Computed values

## a Si dangling bond (backed by two Si and one O) near the interface of Al2O3 on Si(001), 0.6 Å into the Si from interface 2, the lower (001) face of Si against Al2O3, total charge 0, reaction: Si• + HF → Si-F + H
RPBE results
remark: one path at one site in one model; the released atom ends up bonded, not free; an end point may not be fully relaxed; not checked against measurements
energy change from the isolated neutral dangling bond and gaseous HF to the final state: -0.41 eV

## •Si≡(Ge,O,Si) dangling bond near the interface of the HfO<sub>2</sub>/SiO<sub>2</sub>/Si<sub>0.5</sub>Ge<sub>0.5</sub>(001) stack with the Si<sub>0.5</sub>Ge<sub>0.5</sub> strained to Si, 0.4 Å into the Si0.5Ge0.5 from interface 4, the lower (001) face of Si0.5Ge0.5 against SiO2, total charge 0, reaction: among the atoms of Si• + HF, a step that breaks Hf-F and forms Si-F
RPBE results
remark: one path at one site in one model; the products have a lower arrangement; not checked against measurements
energy change from the isolated neutral dangling bond and gaseous HF to the final state: -0.68 eV

## dangling bond on an As atom bonded to two Ga atoms and one In atom close to the In<sub>0.5</sub>Ga<sub>0.5</sub>As(110)/Al<sub>2</sub>O<sub>3</sub> interface, 1.0 Å into the In0.5Ga0.5As from interface 1, the upper (110) face of In0.5Ga0.5As against Al2O3, total charge 0, reaction: among the atoms of As• + HF, a step that breaks As-H and forms As-H
r2SCAN+rVV10 results
remark: one path at one site in one model; not checked against measurements
energy change from the isolated neutral dangling bond and gaseous HF to the final state: -1.94 eV